Mn-doped 4H-SiC (P6₃mc, 3.0×10²¹ cm⁻³, 6.25% of C sites substituted), neutral charge state, periodic dopant images, hexagonal site coordinated by 4 Si, cell held at the pristine r2SCAN lattice, point symmetry m (Cs), SOC neglected by LAK on r²SCAN geometries (remark: not checked against measurements; another form is close in energy, and other methods may prefer it) → calculated band centre of the majority-spin Mn d impurity band in the band gap above the VBM 0.69 eV, calculated bottom of the Mn d level in the majority-spin channel within the bandgap, relative to the valence band maximum -0.30 eV, calculated upper edge of the majority-spin Mn d in-gap level relative to the VBM 1.37 eV, filling of the majority-spin Mn d level in the gap 100 %, localization on Mn of the majority-spin Mn d level in the gap 71 %